Simulation summary

crystal  system  method  remark  result
the aqueous oxidation of the Ge-Si bond of GeH2(SiH3)-SiH3 (a cluster model of SiGe) by H2SO5  3 further explicit waters, etchant at 1 mol/L, its parts already together, one-step oxidation  LC-ωPBE-D3(BJ)/SMD//B3LYP-D4  this method missed its lab check  Gibbs energy of the reactant complex relative to the separated reactants (25 °C) 29.0 kJ/mol; Gibbs energy of the transition state relative to the separated reactants (Ge-O forms, Si-O forms, Ge-Si breaks, O-O breaks and 2 H transfers, 25 °C) 147.2 kJ/mol; Gibbs energy of the product complex relative to the separated reactants (25 °C) -419.2 kJ/mol
aqueous cleavage of the Si-H bond of Si(SiH3)3-H (a cluster model of silicon) by two HF  direct mechanism with no adduct intermediate, 3 additional explicit waters, preformed etchant complex at 1 mol/L  r2SCAN-D4/SMD//B3LYP-D4  this method missed its lab check  Gibbs energy of the reactant complex relative to the separated reactants (25 °C) 32.9 kJ/mol; Gibbs energy of the transition state relative to the separated reactants (Si-F forms, Si-H breaks and 5 H transfers, 25 °C) 89.9 kJ/mol; Gibbs energy of the product complex relative to the separated reactants (25 °C) -7.3 kJ/mol
Si–F bond cleavage in Si(OH)₂F-F by OH⁻ in aqueous solution  3 additional explicit H₂O, etchant at 1 mol L⁻¹, associative reaction path  PBE0-D3(BJ)/SMD//B3LYP-D4  this method missed its lab check  Gibbs energy of the reactant complex relative to the separated reactants (25 °C) -37.9 kJ/mol; Gibbs energy of the first transition state relative to the separated reactants (Si-O forms and H transfer, 25 °C) 18.7 kJ/mol; Gibbs energy of the intermediate relative to the separated reactants (adduct, 25 °C) -49.7 kJ/mol; Gibbs energy of the second transition state relative to the separated reactants (Si-F breaks, 25 °C) -28.0 kJ/mol; Gibbs energy of the product complex relative to the separated reactants (25 °C) -55.0 kJ/mol
the aqueous cleavage of the P-F bond of [PH(O)2-F]⁻ by OH⁻  3 further explicit waters, etchant at 1 mol/L, direct path with no adduct  DLPNO-CCSD(T)/CBS//B3LYP-D4 plus ωB97M-V/SMD solvation  this method missed its lab check; continuum solvation is poor at so high a charge  Gibbs energy of the reactant complex relative to the separated reactants (25 °C) 29.0 kJ/mol; Gibbs energy of the transition state relative to the separated reactants (P-O forms and P-F breaks, 25 °C) 90.2 kJ/mol; Gibbs energy of the product complex relative to the separated reactants (25 °C) -38.4 kJ/mol